Computed values

O monovacancy next to 2 La substituted for 2 Hf near the interface of amorphous InGa<sub>3</sub>Zn<sub>2</sub>O<sub>8</sub> capped with amorphous HfO<sub>2</sub>, 0.2 Å deep in a-HfO<sub>2</sub>, measured from interface 1 by HSE06 (remark: one site in one model; shallow levels aren't counted; includes a wider rearrangement of the stack) -> charge state stable throughout the band gap of amorphous InGa<sub>3</sub>Zn<sub>2</sub>O<sub>8</sub> 0.00 e
V_O near the a-Al<sub>2</sub>O<sub>3</sub>/a-InGa<sub>3</sub>Zn<sub>2</sub>O<sub>8</sub> interface, site with 2 Al, 1 Ga and 1 In neighbors in amorphous Al<sub>2</sub>O<sub>3</sub>, 0.4 Å away from interface 2 by HSE06 (remark: one site in one model; shallow levels aren't counted; includes a wider rearrangement of the stack; a lower structure may be missing) -> charge state stable throughout the band gap of amorphous InGa<sub>3</sub>Zn<sub>2</sub>O<sub>8</sub> 2 e